Simulation summary

Within HSE06+D3(BJ), a near-interface V_O–F complex for a-Al2O3 on SnO(001) (2.7 Å deep in SnO, measured from interface 1) (remark: one site in one model; includes a wider rearrangement of the stack; a lower state of another sort isn't counted; not checked against measurements) is found to have a binding energy of F relative to an interstitial F 5.5 Å into the SnO, EF at the VBM of SnO (positive = bound) of 0.10 eV, a dissociation energy to interstitial F 5.5 Å inside the SnO, Fermi level at the middle of the SnO band gap of 0.34 eV and a binding energy (positive if bound) relative to interstitial F 5.5 Å into the SnO, Fermi level at the CBM of SnO of 0.45 eV.